We ran HSE06 on the Rh_Zr defect in ordered Hf0.5Zr0.5O2 (No. 65) and found that its shortest Rh–O separation, defect charge +2 is 1.90 Å, its off-center displacement of Rh (charge state +2) is 0.00 Å, its shortest Rh–O separation, defect charge +1 is 1.93 Å, its off-center displacement of Rh (charge state +1) is 0.00 Å, its shortest Rh–O separation, defect charge 0 is 1.99 Å and its off-center displacement of Rh (charge state 0) is 0.00 Å.